Calculated properties

At the HSE06 with spin-orbit coupling where it matters, averaged at 300 K, over all directions level, defect chalcopyrite HgAl2S4 shows a ⟨m_h*⟩ (HSE06) of 2.16 mₑ.
At the HSE06 with spin-orbit coupling where it matters, averaged at 300 K, over all directions level, silver orthovanadate (Ag3VO4) (C2/c, no. 15) shows a ⟨m_h*⟩ (HSE06) of 1.33 mₑ.
At the HSE06 with spin-orbit coupling where it matters, averaged at 300 K, over all directions level, AgCd2InS4 (Cm, no. 8) shows a ⟨m_h*⟩ (HSE06) of 0.87 mₑ.
According to HSE06 with spin-orbit coupling where it matters, averaged at 300 K, over all directions, AgGaTe2 (I-42d) has a ⟨m_h*⟩ (HSE06) of 0.37 mₑ.
At the HSE06 with spin-orbit coupling where it matters, averaged at 300 K, over all directions level, BiGa2Se4 (P4/nnc, no. 126) shows a ⟨m_h*⟩ (HSE06) of 1.36 mₑ.
At the HSE06 with spin-orbit coupling where it matters, averaged at 300 K, over all directions level, Zn2As2O7 (C2/m) shows a ⟨m_h*⟩ (HSE06) of 1.59 mₑ.
At the HSE06 with spin-orbit coupling where it matters, averaged at 300 K, over all directions level, CaBe2P2 (P-3m1) shows a ⟨m_h*⟩ (HSE06) of 0.395 mₑ.
At the HSE06 with spin-orbit coupling where it matters, averaged at 300 K, over all directions level, sodium yttrium sulfide (NaYS2) (R-3m, no. 166) shows a ⟨m_h*⟩ (HSE06) of 1.18 mₑ.